Relaxed structures from a DFT study of Sc on Si's site at the Si core of the basal 30° Shockley partial in SiC (P63mc)

They can include metastable forms and reference structures, such as a clean host or a free molecule. Learned potentials proposed many of the starting structures, and made any amorphous part.

The defect in the dipole's cell (C448ScSi447, charge +1), relaxed in r2SCAN:
896
Lattice="19.1785 -20.1684 -0.681 18.2296 20.1684 0.7312 0 0 12.3107" pbc="T T T"
C 20.716 -0.311 0.022
Si 11.869 0.266 0.048
Si 17.144 0.312 0.036
C 24.375 -2.799 0.146
Si 20.808 -2.203 0.132
C 15.396 -0.329 0.09
C 17.273 -17.957 0.189
Si 20.838 -17.332 0.193
C 20.888 -15.442 0.247
C 20.891 -5.353 0.238
Si 19.099 -4.729 0.227
C 19.046 -2.833 0.159
Si 15.488 -2.218 0.194
Si 26.154 -2.197 0.188
C 15.554 -15.433 0.284
Si 19.116 -14.808 0.258
C 19.141 -12.913 0.289
C 24.502 -12.927 0.311
Si 15.588 -12.285 0.324
Si 20.926 -12.291 0.289
C 15.592 -10.403 0.324
C 20.93 -10.399 0.299
Si 17.369 -9.771 0.3
Si 22.712 -9.766 0.319
C 17.36 -7.879 0.282
C 22.702 -7.863 0.31
Si 15.581 -7.26 0.298
Si 20.915 -7.246 0.279
C 15.56 -5.375 0.271
C 26.255 -5.335 0.323
Si 13.78 -4.755 0.312
Si 24.455 -4.705 0.259
C 13.741 -2.862 0.277
Si 10.25 -2.317 0.337
C 13.807 -12.901 0.364
C 10.256 -10.392 0.429
C 26.287 -10.404 0.379
Si 12.036 -9.773 0.376
Si 28.071 -9.766 0.449
C 12.032 -7.893 0.357
Si 10.253 -7.284 0.418
Si 26.274 -7.232 0.374
C 10.25 -5.413 0.422
C 30.022 -2.869 0.429
C 28.065 -7.849 0.473
Si 8.48 -4.783 0.496
Si 29.912 -4.709 0.499
C 8.488 -2.906 0.535
C 31.685 -5.365 0.592
Si 5.002 -2.221 0.649
Si 8.668 0.248 0.591
C 3.224 -2.845 0.665
Si 31.753 -2.212 0.668
C 5.076 -0.327 0.747
C 31.85 -0.3 0.826
Si 3.328 0.312 0.775
Si 35.426 0.321 0.834
Si 30.13 0.378 0.909
C 3.427 2.203 0.871
Si 7.051 2.787 0.936
C 8.848 2.115 0.989
C 30.217 2.26 1.014
Si 33.748 2.847 0.959
C 7.091 4.685 0.994
Si 5.304 5.337 0.962
Si 7.112 7.859 1.037
Si 10.698 5.297 1.121
Si 32.025 5.382 1.068
C 10.69 7.212 1.122
Si 28.5 2.942 1.158
C 28.478 4.795 1.17
C 26.709 7.293 1.237
Si 12.472 7.855 1.205
Si 28.486 7.908 1.176
C 12.464 9.756 1.215
Si 24.926 10.401 1.23
C 24.93 12.28 1.224
Si 12.478 12.918 1.245
C 24.995 2.268 1.336
C 12.498 4.684 1.259
C 23.18 4.756 1.331
Si 16.076 5.351 1.33
Si 21.399 5.377 1.348
Si 26.705 5.421 1.251
C 16.053 7.246 1.284
C 21.384 7.266 1.313
Si 17.827 7.877 1.306
Si 23.151 7.9 1.288
C 17.82 9.765 1.293
C 23.15 9.777 1.268
Si 14.25 10.388 1.261
Si 19.597 10.4 1.294
C 14.258 12.286 1.28
C 19.606 12.292 1.3
Si 17.83 12.915 1.308
Si 23.16 12.91 1.271
C 17.858 14.804 1.337
C 23.177 14.791 1.301
Si 16.087 15.437 1.336
Si 21.413 15.431 1.336
C 14.341 2.19 1.425
C 19.706 2.216 1.435
Si 12.524 2.787 1.355
Si 17.915 2.838 1.432
Si 23.209 2.874 1.385
C 17.866 4.726 1.362
C 16.143 17.333 1.396
Si 17.93 17.962 1.415
C 23.373 -0.295 1.546
Si 19.805 0.321 1.542
Si 25.091 0.389 1.48
C 18.005 19.859 1.493
C 18.06 -0.321 1.579
Si 14.451 0.299 1.603
C 19.933 -17.959 1.717
Si 18.172 -17.327 1.736
C 16.39 -2.846 1.733
C 21.717 -2.82 1.694
C 26.907 -2.824 1.745
Si 18.144 -2.21 1.687
Si 23.485 -2.193 1.685
C 12.663 -0.351 1.696
C 18.217 -15.438 1.791
Si 16.451 -14.802 1.822
Si 21.794 -14.816 1.795
C 21.818 -12.917 1.825
Si 18.254 -12.289 1.832
Si 23.606 -12.296 1.847
C 18.259 -10.401 1.837
Si 20.038 -9.768 1.835
C 14.693 -7.881 1.846
C 20.028 -7.872 1.82
Si 18.245 -7.253 1.814
C 18.222 -5.364 1.778
C 23.573 -5.335 1.81
Si 16.438 -4.739 1.792
Si 21.773 -4.72 1.771
Si 12.827 -2.233 1.808
C 16.471 -12.911 1.853
Si 12.925 -12.273 1.913
C 12.926 -10.398 1.906
C 23.607 -10.399 1.864
Si 14.702 -9.77 1.866
Si 25.391 -9.765 1.908
C 25.382 -7.855 1.911
Si 12.913 -7.265 1.883
Si 23.593 -7.235 1.853
C 12.893 -5.379 1.867
Si 11.113 -4.757 1.944
Si 27.112 -4.678 1.875
Si 9.364 -9.772 1.976
C 9.363 -7.899 1.963
Si 7.59 -7.274 2.023
Si 28.961 -7.195 2.032
C 7.599 -5.4 2.045
C 28.963 -5.253 2.045
C 11.067 -2.832 1.951
Si 5.84 -4.749 2.105
Si 7.667 -2.258 2.117
Si 32.588 -4.726 2.155
C 5.879 -2.856 2.163
C 32.64 -2.824 2.222
Sc 28.953 -2.309 2.168
Si 2.353 -2.209 2.214
C 7.828 -0.367 2.195
Si 34.438 -2.206 2.26
C 2.422 -0.314 2.291
Si 0.671 0.319 2.313
Si 6.027 0.287 2.276
C 34.517 -0.306 2.358
C 29.197 -0.141 2.429
Si 32.761 0.328 2.391
C 6.127 2.175 2.443
Si 4.346 2.82 2.427
C 32.847 2.22 2.491
C 4.395 4.713 2.485
Si 9.781 2.728 2.619
Si 31.107 2.877 2.567
C 9.792 4.646 2.624
C 31.127 4.758 2.613
Si 8.002 5.309 2.557
C 8.008 7.222 2.581
Si 9.793 7.85 2.65
C 27.577 2.359 2.726
Si 29.372 5.418 2.695
C 29.374 7.291 2.703
C 9.786 9.756 2.676
Si 11.566 10.398 2.743
Si 27.618 0.561 2.782
C 25.819 4.801 2.812
Si 13.395 5.33 2.8
C 13.376 7.232 2.759
C 24.041 7.286 2.826
Si 15.155 7.866 2.811
Si 20.491 7.887 2.849
Si 25.815 7.908 2.782
C 15.146 9.757 2.806
C 20.487 9.771 2.831
C 25.816 9.777 2.761
Si 16.927 10.394 2.829
Si 22.262 10.405 2.812
C 11.564 12.311 2.769
C 16.936 12.291 2.842
C 22.27 12.291 2.812
Si 15.157 12.914 2.829
Si 20.497 12.916 2.839
C 11.608 2.136 2.897
C 22.355 2.231 2.943
Si 25.815 2.943 2.855
C 15.192 4.714 2.869
C 20.527 4.737 2.9
Si 18.742 5.363 2.894
Si 24.043 5.408 2.855
C 18.721 7.256 2.852
C 15.186 14.807 2.859
C 20.521 14.801 2.869
Si 18.754 15.435 2.886
C 18.802 17.33 2.943
C 17.038 2.206 2.98
Si 15.238 2.825 2.953
Si 20.57 2.85 2.961
C 15.404 -0.334 3.134
C 20.702 -0.312 3.099
C 26.034 -0.258 3.067
Si 17.148 0.311 3.093
Si 22.443 0.337 3.062
C 19.043 -2.834 3.24
Si 20.804 -2.202 3.216
C 17.272 -17.955 3.265
Si 20.839 -17.333 3.268
C 20.889 -15.442 3.324
Si 19.117 -14.808 3.334
C 15.561 -5.376 3.345
C 20.89 -5.354 3.318
Si 19.098 -4.73 3.307
C 13.741 -2.867 3.333
C 24.389 -2.792 3.283
Si 15.489 -2.222 3.259
Si 26.169 -2.172 3.268
Si 11.792 0.256 3.297
C 15.554 -15.432 3.36
C 13.806 -12.9 3.442
C 19.141 -12.913 3.366
C 24.5 -12.924 3.388
Si 15.588 -12.284 3.4
Si 20.926 -12.291 3.366
C 15.592 -10.402 3.399
C 20.93 -10.399 3.376
Si 17.369 -9.771 3.377
Si 22.712 -9.766 3.396
C 12.033 -7.892 3.433
C 17.36 -7.879 3.358
C 22.701 -7.864 3.389
Si 15.581 -7.26 3.375
Si 20.914 -7.246 3.358
C 26.26 -5.32 3.431
Si 13.781 -4.757 3.384
Si 24.459 -4.701 3.355
C 10.257 -10.389 3.506
C 26.287 -10.403 3.457
Si 12.037 -9.772 3.452
Si 28.071 -9.765 3.522
C 28.064 -7.848 3.547
Si 10.253 -7.285 3.486
Si 26.275 -7.223 3.464
C 10.248 -5.416 3.492
Si 8.477 -4.789 3.585
C 8.475 -2.917 3.646
Si 10.229 -2.315 3.598
C 31.692 -5.36 3.673
Si 29.931 -4.686 3.661
C 3.225 -2.844 3.736
Si 5.003 -2.221 3.718
Si 31.79 -2.2 3.805
C 5.085 -0.326 3.791
Si 3.332 0.312 3.832
Si 8.595 0.263 3.841
C 30.086 -2.849 3.878
C 31.851 -0.286 3.92
Si 35.426 0.322 3.909
C 3.43 2.202 3.946
Si 30.114 0.396 4.001
Si 7.037 2.803 4.021
Si 33.747 2.849 4.035
Si 5.301 5.343 4.04
C 8.813 2.139 4.085
C 30.211 2.274 4.118
C 7.083 4.695 4.073
Si 32.024 5.383 4.147
Si 7.112 7.859 4.115
C 10.219 -0.506 4.161
C 28.481 4.812 4.248
Si 10.7 5.298 4.195
C 10.691 7.213 4.197
Si 28.485 2.956 4.255
C 12.504 4.689 4.33
Si 26.706 5.427 4.33
C 26.708 7.299 4.315
Si 12.473 7.854 4.281
Si 28.486 7.911 4.253
C 12.465 9.756 4.29
C 23.15 9.778 4.346
Si 14.251 10.389 4.338
Si 24.926 10.403 4.307
C 24.931 12.282 4.301
Si 12.479 12.92 4.323
Si 23.16 12.911 4.346
C 24.984 2.263 4.414
Si 12.537 2.797 4.426
C 17.864 4.725 4.441
C 23.178 4.757 4.409
Si 16.074 5.349 4.408
Si 21.398 5.378 4.427
C 16.053 7.245 4.362
C 21.383 7.267 4.391
Si 17.827 7.877 4.384
Si 23.15 7.902 4.367
C 17.819 9.765 4.371
Si 19.597 10.4 4.372
C 14.258 12.288 4.358
C 19.607 12.292 4.378
Si 17.831 12.915 4.386
C 17.859 14.804 4.416
C 23.177 14.792 4.373
Si 16.089 15.438 4.414
Si 21.414 15.432 4.411
C 14.358 2.192 4.497
C 19.703 2.216 4.515
Si 17.912 2.837 4.511
Si 23.208 2.874 4.464
C 16.143 17.335 4.474
Si 17.931 17.963 4.491
C 23.342 -0.291 4.612
Si 19.794 0.321 4.622
Si 25.068 0.373 4.557
C 18.005 19.86 4.57
C 18.041 -0.32 4.66
Si 14.537 0.298 4.665
C 19.936 -17.96 4.794
Si 18.173 -17.328 4.813
C 16.379 -2.842 4.812
C 21.71 -2.823 4.778
Si 18.137 -2.21 4.766
Si 23.472 -2.183 4.777
C 12.848 -0.366 4.752
C 18.217 -15.439 4.868
Si 16.451 -14.802 4.9
Si 21.791 -14.812 4.873
C 16.47 -12.91 4.931
C 21.817 -12.915 4.903
Si 18.253 -12.289 4.91
Si 23.606 -12.296 4.925
C 18.258 -10.401 4.915
C 23.607 -10.399 4.943
Si 14.708 -9.775 4.944
Si 20.037 -9.769 4.912
C 14.704 -7.893 4.923
C 20.026 -7.873 4.898
Si 18.243 -7.253 4.892
Si 23.591 -7.237 4.933
C 12.927 -5.418 4.944
C 18.218 -5.364 4.857
C 23.569 -5.34 4.892
Si 16.432 -4.737 4.87
Si 21.771 -4.721 4.852
C 27.213 -2.738 4.863
Si 12.872 -2.26 4.882
Si 12.927 -12.269 4.992
C 12.928 -10.395 4.984
Si 25.391 -9.766 4.987
C 9.366 -7.891 5.041
C 25.381 -7.855 4.993
Si 12.93 -7.284 4.961
Si 11.153 -4.836 5.018
Si 27.191 -4.675 4.965
C 11.167 -3.008 5.02
Si 9.366 -9.768 5.055
Si 7.589 -7.276 5.102
Si 28.964 -7.23 5.108
C 7.592 -5.405 5.126
C 28.972 -5.331 5.129
Si 5.831 -4.755 5.183
Si 32.599 -4.718 5.235
C 5.846 -2.87 5.242
Si 7.604 -2.25 5.199
Si 29.071 -2.161 5.238
C 32.693 -2.821 5.325
Si 2.361 -2.209 5.291
C 7.616 -0.357 5.295
Si 34.464 -2.201 5.352
C 2.441 -0.313 5.367
C 34.53 -0.302 5.434
Si 0.679 0.318 5.389
Si 5.931 0.303 5.367
C 29.163 -0.25 5.5
Si 32.778 0.337 5.464
C 6.102 2.189 5.523
Si 4.335 2.832 5.507
C 32.852 2.227 5.571
Si 31.11 2.884 5.646
C 4.389 4.72 5.563
Si 8.003 5.31 5.634
Si 9.8 2.74 5.686
C 9.798 4.653 5.701
C 31.13 4.764 5.694
C 8.009 7.221 5.659
Si 9.793 7.849 5.727
C 27.588 2.377 5.789
Si 29.377 5.43 5.77
C 13.374 7.23 5.838
C 29.377 7.3 5.78
C 9.787 9.756 5.752
C 25.817 9.781 5.839
Si 11.57 10.393 5.82
C 11.57 12.3 5.846
C 10.245 -0.515 5.9
Si 25.831 2.937 5.918
C 25.82 4.801 5.887
Si 13.393 5.327 5.881
Si 24.046 5.407 5.931
C 18.722 7.256 5.93
C 24.042 7.286 5.904
Si 15.154 7.866 5.889
Si 20.492 7.887 5.928
Si 25.815 7.911 5.86
C 15.145 9.758 5.884
C 20.487 9.771 5.91
Si 16.926 10.394 5.907
Si 22.262 10.405 5.89
C 16.936 12.29 5.92
C 22.271 12.292 5.89
Si 15.157 12.914 5.906
Si 20.498 12.916 5.917
C 15.19 14.806 5.939
C 20.523 14.803 5.947
C 11.639 2.155 5.957
C 22.355 2.231 6.023
Si 15.234 2.824 6.034
Si 20.571 2.85 6.04
C 15.19 4.713 5.95
C 20.527 4.737 5.978
Si 18.743 5.363 5.972
Si 18.756 15.437 5.964
C 18.806 17.332 6.021
C 25.949 -0.286 6.076
Si 22.442 0.338 6.136
Si 27.59 0.555 6.139
C 17.036 2.207 6.063
C 15.396 -0.33 6.246
C 20.701 -0.312 6.178
Si 11.869 0.266 6.203
Si 17.144 0.312 6.191
C 17.275 -17.955 6.344
Si 20.838 -17.332 6.348
C 19.041 -2.834 6.317
C 24.43 -2.802 6.335
Si 15.487 -2.219 6.35
Si 20.801 -2.203 6.294
Si 26.214 -2.153 6.336
C 15.555 -15.431 6.439
C 20.888 -15.442 6.401
Si 19.116 -14.808 6.413
C 19.14 -12.913 6.444
Si 20.926 -12.291 6.444
C 17.359 -7.879 6.437
Si 20.913 -7.248 6.436
C 15.559 -5.375 6.426
C 20.888 -5.356 6.396
Si 19.097 -4.731 6.384
Si 24.468 -4.704 6.425
C 13.74 -2.862 6.432
C 13.806 -12.898 6.521
C 24.501 -12.928 6.466
Si 15.588 -12.284 6.48
C 15.592 -10.402 6.479
C 20.93 -10.4 6.454
C 26.287 -10.408 6.535
Si 12.037 -9.771 6.532
Si 17.369 -9.771 6.455
Si 22.711 -9.767 6.474
C 12.033 -7.892 6.512
C 22.7 -7.865 6.467
Si 15.581 -7.26 6.453
Si 26.282 -7.219 6.539
C 26.277 -5.302 6.501
Si 13.779 -4.755 6.467
Si 10.25 -2.317 6.493
C 10.257 -10.39 6.585
Si 28.069 -9.773 6.601
C 28.063 -7.861 6.626
Si 10.253 -7.284 6.574
C 10.25 -5.413 6.577
C 31.676 -5.345 6.746
Si 8.48 -4.784 6.651
Si 29.897 -4.697 6.693
C 8.488 -2.906 6.691
Si 8.668 0.248 6.747
C 3.225 -2.844 6.819
C 29.947 -2.794 6.784
Si 5.002 -2.221 6.804
Si 31.771 -2.195 6.845
C 5.076 -0.327 6.902
Si 3.328 0.313 6.93
C 31.885 -0.293 6.984
Si 35.429 0.323 6.987
C 3.427 2.203 7.026
Si 30.157 0.356 7.053
C 8.848 2.115 7.144
Si 7.051 2.787 7.092
Si 33.75 2.85 7.113
C 7.091 4.684 7.149
Si 5.304 5.337 7.117
C 30.208 2.252 7.18
Si 32.025 5.385 7.226
Si 7.112 7.857 7.192
Si 28.489 2.981 7.304
C 28.491 4.83 7.324
Si 10.698 5.297 7.276
C 10.691 7.212 7.276
Si 28.488 7.91 7.332
C 12.498 4.684 7.414
Si 26.71 5.428 7.403
C 16.053 7.246 7.44
C 26.708 7.3 7.392
Si 12.473 7.853 7.36
Si 23.152 7.901 7.445
C 12.465 9.754 7.369
C 17.82 9.765 7.449
C 23.151 9.777 7.424
Si 14.249 10.391 7.416
Si 19.597 10.4 7.45
Si 24.926 10.402 7.386
C 14.255 12.292 7.435
C 24.93 12.281 7.38
Si 12.474 12.925 7.399
Si 23.16 12.91 7.426
C 24.999 2.252 7.487
Si 12.524 2.787 7.511
Si 23.218 2.87 7.54
C 17.866 4.726 7.518
C 23.182 4.754 7.486
Si 16.076 5.351 7.485
Si 21.401 5.376 7.504
C 21.385 7.265 7.469
Si 17.827 7.877 7.462
C 19.607 12.292 7.456
Si 17.831 12.915 7.463
C 17.861 14.804 7.494
C 23.177 14.792 7.456
Si 16.092 15.438 7.493
Si 21.414 15.432 7.492
Si 25.07 0.355 7.617
C 14.341 2.19 7.581
C 19.705 2.217 7.593
Si 17.914 2.839 7.588
C 16.156 17.335 7.561
Si 17.938 17.963 7.574
C 18.008 19.86 7.647
C 18.059 -0.321 7.737
C 23.346 -0.299 7.699
Si 19.803 0.322 7.701
C 21.724 -2.824 7.848
Si 18.14 -2.211 7.843
Si 23.496 -2.19 7.842
Si 14.452 0.299 7.759
C 19.934 -17.959 7.873
Si 18.173 -17.328 7.892
C 18.217 -15.439 7.947
Si 21.794 -14.816 7.95
C 18.219 -5.366 7.934
Si 16.436 -4.739 7.948
Si 21.774 -4.723 7.926
C 16.387 -2.846 7.888
C 12.664 -0.351 7.851
Si 16.452 -14.803 7.978
C 16.471 -12.912 8.009
C 21.818 -12.917 7.981
Si 18.253 -12.289 7.988
Si 23.606 -12.297 8.002
C 18.258 -10.402 7.993
C 23.607 -10.4 8.019
Si 14.703 -9.769 8.022
Si 20.037 -9.77 7.99
C 14.693 -7.88 8.001
C 20.026 -7.874 7.976
Si 12.913 -7.264 8.039
Si 18.244 -7.254 7.969
Si 23.592 -7.237 8.009
C 12.893 -5.379 8.023
C 23.574 -5.338 7.965
Si 27.189 -4.665 8.045
C 27.202 -2.72 7.957
Si 12.827 -2.233 7.964
Si 12.926 -12.27 8.071
C 12.927 -10.396 8.062
Si 9.365 -9.773 8.133
Si 25.392 -9.766 8.063
C 9.363 -7.899 8.118
C 25.382 -7.853 8.065
Si 11.113 -4.757 8.099
C 11.067 -2.832 8.106
Si 7.59 -7.275 8.179
Si 28.963 -7.23 8.181
C 7.6 -5.401 8.201
C 28.973 -5.323 8.194
Si 5.841 -4.749 8.261
Si 32.587 -4.723 8.31
C 5.879 -2.856 8.318
Si 7.667 -2.258 8.272
Si 29.054 -2.165 8.287
C 32.646 -2.824 8.381
Si 2.357 -2.209 8.37
Si 34.447 -2.203 8.42
C 7.828 -0.367 8.35
C 2.423 -0.313 8.447
Si 6.027 0.287 8.431
C 34.53 -0.305 8.515
Si 0.672 0.319 8.469
Si 32.78 0.329 8.546
Si 27.643 0.551 8.521
C 29.278 -0.287 8.59
C 6.127 2.175 8.598
C 32.853 2.221 8.647
Si 4.346 2.819 8.583
C 4.395 4.712 8.64
Si 31.11 2.87 8.714
Si 8.002 5.308 8.712
C 8.008 7.219 8.736
Si 9.781 2.727 8.774
C 9.792 4.645 8.779
C 31.129 4.755 8.77
Si 9.793 7.848 8.805
C 9.787 9.753 8.83
C 27.623 2.371 8.869
Si 29.377 5.424 8.851
C 13.376 7.231 8.915
C 29.377 7.296 8.863
Si 25.817 7.907 8.937
C 25.816 9.777 8.917
Si 11.57 10.392 8.897
C 11.569 12.301 8.923
Si 25.852 2.927 8.989
C 15.191 4.714 9.025
C 25.829 4.793 8.962
Si 13.395 5.33 8.955
Si 18.743 5.362 9.049
Si 24.052 5.402 9.007
C 18.722 7.255 9.008
C 24.044 7.282 8.981
Si 15.154 7.867 8.966
Si 20.492 7.887 9.005
C 15.145 9.76 8.961
C 20.487 9.77 8.987
Si 16.926 10.395 8.985
Si 22.262 10.404 8.968
C 16.934 12.291 8.997
C 22.27 12.29 8.968
Si 15.155 12.916 8.984
Si 20.498 12.915 8.995
C 15.184 14.809 9.015
C 20.522 14.801 9.025
Si 18.756 15.436 9.042
C 11.608 2.136 9.053
C 17.038 2.206 9.136
C 22.359 2.23 9.098
Si 15.238 2.825 9.109
Si 20.573 2.85 9.117
C 20.528 4.736 9.055
C 18.809 17.33 9.101
C 26.067 -0.249 9.186
Si 17.148 0.311 9.25
Si 22.449 0.338 9.216
C 15.404 -0.334 9.29
C 20.706 -0.312 9.261
C 17.274 -17.956 9.421
Si 20.84 -17.333 9.424
C 19.041 -2.834 9.392
C 24.438 -2.791 9.409
Si 15.488 -2.222 9.415
Si 20.802 -2.203 9.365
Si 26.229 -2.143 9.43
C 15.555 -15.433 9.517
C 20.889 -15.443 9.479
Si 19.117 -14.809 9.49
C 19.141 -12.914 9.522
C 24.499 -12.926 9.543
Si 20.926 -12.291 9.521
C 20.929 -10.4 9.532
Si 17.369 -9.771 9.533
C 17.36 -7.879 9.514
C 22.699 -7.867 9.542
Si 15.581 -7.26 9.531
Si 20.913 -7.248 9.512
C 15.56 -5.376 9.501
C 20.888 -5.356 9.47
Si 13.781 -4.757 9.54
Si 19.097 -4.73 9.46
Si 24.471 -4.7 9.499
C 13.741 -2.867 9.489
Si 11.792 0.255 9.452
C 13.807 -12.9 9.597
Si 15.588 -12.285 9.556
C 15.592 -10.403 9.554
C 26.286 -10.409 9.61
Si 12.037 -9.772 9.608
Si 22.711 -9.768 9.551
C 12.033 -7.892 9.589
Si 10.253 -7.285 9.642
Si 26.28 -7.223 9.612
C 10.248 -5.416 9.648
C 26.274 -5.307 9.572
C 10.257 -10.391 9.664
Si 28.069 -9.774 9.677
C 28.062 -7.863 9.7
Si 8.477 -4.789 9.74
C 31.674 -5.349 9.825
Si 29.892 -4.71 9.764
C 8.475 -2.917 9.801
C 29.934 -2.809 9.806
Si 10.229 -2.315 9.753
C 3.227 -2.844 9.892
Si 5.004 -2.221 9.874
Si 31.76 -2.201 9.923
C 5.085 -0.326 9.946
Si 3.332 0.312 9.988
Si 8.595 0.263 9.996
C 31.879 -0.299 10.074
Si 35.429 0.321 10.069
Si 30.15 0.353 10.118
C 3.43 2.202 10.101
C 8.813 2.139 10.24
Si 7.037 2.802 10.177
Si 33.75 2.848 10.191
C 7.083 4.694 10.228
Si 5.3 5.341 10.195
C 10.219 -0.506 10.316
C 30.22 2.24 10.26
Si 32.026 5.382 10.301
Si 7.111 7.856 10.269
Si 28.506 2.941 10.372
C 28.488 4.8 10.408
Si 10.7 5.297 10.351
C 10.691 7.212 10.353
Si 12.473 7.853 10.437
Si 28.487 7.908 10.411
C 12.465 9.753 10.446
C 12.504 4.689 10.485
Si 26.712 5.418 10.48
C 16.053 7.245 10.517
C 21.385 7.265 10.546
C 26.71 7.292 10.47
Si 17.827 7.877 10.539
Si 23.153 7.899 10.521
C 17.819 9.765 10.526
C 23.151 9.776 10.502
Si 14.249 10.39 10.493
Si 19.597 10.4 10.527
Si 24.927 10.402 10.463
C 14.255 12.291 10.513
C 19.606 12.292 10.533
C 24.931 12.281 10.457
Si 12.473 12.922 10.478
Si 17.83 12.915 10.541
Si 23.161 12.91 10.502
C 23.178 14.792 10.529
C 25.002 2.266 10.561
Si 12.537 2.797 10.582
Si 23.217 2.873 10.614
C 17.865 4.725 10.596
C 23.183 4.755 10.563
Si 16.074 5.349 10.563
Si 21.401 5.376 10.581
C 17.859 14.804 10.571
Si 16.089 15.437 10.569
Si 21.414 15.432 10.567
C 16.15 17.334 10.628
Si 17.935 17.963 10.647
Si 25.107 0.387 10.673
C 14.358 2.192 10.653
C 19.705 2.215 10.67
Si 17.913 2.836 10.666
C 18.007 19.859 10.728
C 18.044 -0.32 10.817
C 23.38 -0.293 10.772
Si 14.536 0.298 10.821
Si 19.798 0.321 10.78
C 21.712 -2.821 10.915
Si 18.138 -2.209 10.92
Si 23.477 -2.19 10.904
C 12.848 -0.366 10.908
C 19.936 -17.96 10.951
Si 18.173 -17.329 10.97
C 18.218 -15.439 11.024
Si 21.791 -14.812 11.029
Si 18.243 -7.253 11.047
C 18.218 -5.364 11.012
C 23.569 -5.342 11.034
Si 16.432 -4.737 11.026
Si 21.772 -4.721 10.999
C 16.38 -2.842 10.967
C 27.179 -2.743 11.038
Si 12.872 -2.26 11.038
Si 16.451 -14.803 11.055
C 16.471 -12.911 11.087
C 21.816 -12.915 11.059
Si 12.926 -12.273 11.148
Si 18.253 -12.289 11.066
Si 23.605 -12.297 11.081
C 12.927 -10.397 11.14
C 18.258 -10.401 11.071
C 23.606 -10.401 11.097
Si 14.707 -9.776 11.099
Si 20.037 -9.769 11.068
Si 25.391 -9.769 11.138
C 14.704 -7.894 11.079
C 20.026 -7.873 11.054
C 25.38 -7.861 11.137
Si 12.929 -7.285 11.116
Si 23.592 -7.239 11.082
C 12.927 -5.419 11.1
Si 27.179 -4.682 11.121
Si 9.366 -9.769 11.21
C 9.366 -7.891 11.197
Si 11.153 -4.836 11.174
C 11.167 -3.008 11.176
Si 7.589 -7.276 11.258
Si 28.961 -7.235 11.255
C 7.592 -5.405 11.281
C 28.964 -5.339 11.262
Si 5.831 -4.755 11.339
Si 29.035 -2.207 11.336
Si 32.591 -4.725 11.389
C 5.847 -2.87 11.398
C 32.668 -2.827 11.445
Si 7.604 -2.25 11.354
Si 2.361 -2.209 11.448
Si 34.452 -2.204 11.491
C 7.616 -0.357 11.45
C 2.441 -0.313 11.524
Si 0.679 0.317 11.547
Si 5.931 0.303 11.523
C 29.177 -0.289 11.608
C 34.528 -0.306 11.594
Si 32.777 0.328 11.623
C 6.102 2.189 11.679
C 32.855 2.22 11.725
Si 4.335 2.832 11.663
C 4.389 4.72 11.718
Si 9.8 2.74 11.842
Si 31.116 2.877 11.788
C 31.131 4.758 11.845
Si 8.003 5.309 11.789
C 8.008 7.221 11.815
Si 27.613 0.52 11.913
C 27.6 2.324 11.943
C 9.798 4.653 11.856
Si 29.376 5.417 11.926
C 29.376 7.29 11.94
Si 9.793 7.849 11.883
C 9.786 9.756 11.909
C 25.828 4.789 12.042
Si 13.392 5.327 12.036
C 13.374 7.23 11.994
Si 15.153 7.865 12.044
Si 25.817 7.907 12.014
C 15.145 9.758 12.039
C 25.817 9.778 11.994
Si 11.57 10.392 11.975
Si 22.262 10.405 12.044
C 11.569 12.298 12.001
C 22.271 12.292 12.045
C 10.245 -0.515 12.055
C 11.639 2.155 12.112
Si 25.829 2.929 12.075
C 15.19 4.713 12.105
C 20.529 4.736 12.132
Si 18.743 5.362 12.126
Si 24.049 5.402 12.085
C 18.722 7.255 12.085
C 24.045 7.282 12.059
Si 20.492 7.887 12.082
C 20.487 9.771 12.064
Si 16.926 10.394 12.062
C 16.935 12.29 12.074
Si 15.156 12.913 12.062
Si 20.498 12.916 12.072
C 15.186 14.805 12.091
C 20.523 14.802 12.102
Si 18.756 15.436 12.12
C 17.036 2.206 12.217
C 22.362 2.23 12.174
Si 15.234 2.824 12.189
Si 20.573 2.849 12.193
C 18.806 17.331 12.177
C 26.039 -0.273 12.298
Si 22.462 0.338 12.291
